HfVO4 (space group I-4m2), started as F222 by GGA-PBEsol → DOS within ~0.2 eV of EF 0.553 states/eV per atom, spin polarisation near the Fermi level 94.30 %, largest local magnetic moment (spin contribution) 0.996 μ_B, ΔE (vs. I-4m2 phase) 0.16 meV per atom